We ran rev-vdW-DF2 on HCOOH* decomposition to CHOH* + O* over Mo(110) in the presence of coadsorbed ethylcyclopentadienyl (EtCp) at 2.3 nm⁻² (slab cell with a surface area of 1.75 nm²) (remark: this method missed its lab check on clean surfaces' barriers) and found that its activation barrier relative to the adsorbed reactant is 0.63 eV and its reverse barrier referenced to the products adsorbed separately is 1.77 eV.

When *Ir(CH2CHCH2)2 → *Ir(CH2CHCH2)(CH2CHCH) + *H over Ir(100) is calculated with rev-vdW-DF2 (remark: this method missed its lab check), the activation barrier relative to the adsorbed reactant is 0.35 eV.